DFT results

We ran LDA on the Zn_Al defect in Al2Ca2Se5 in P-3m1, no. 164 (on 1 of 8 sublattice sites) (remark: doubtful: it includes the strain energy of another functional's geometry) and found that its substitutional energy is 1.36 eV.
When a nanosheet of rhombohedral CrCl3 (layer number N = 1) is calculated with r²SCAN+rVV10, the directional harmonic mean hole mass ⟨1/m_h*⟩⁻¹ is 3.031 m_0 and the maximum atom-resolved spin moment is 2.955 μ_B.
We ran PBEsol on InMg6Ba2 in C2/m, no. 12 and found that its Voigt–Reuss–Hill shear modulus is 11.70 GPa, its E_Hill is 30.82 GPa, its Poisson's ratio (Hill) is 0.317, its v_L (polycrystal) is 3.605 km/s, its v_t (polycrystal) is 1.865 km/s and its Θ_D (elastic) is 201.4 K.
When the neutral F_i defect in VTl2F6 in Fm-3m, no. 225 (36 atoms per supercell) is calculated with PBEsol, the electronic density of states near the Fermi level (within about 0.4 eV) is 0.530 states/eV per atom, the spin polarisation in the vicinity of the Fermi level is 84.95 %, the net μ_spin per cell is 3 μ_B and the maximum atom-resolved spin moment is 0.650 μ_B.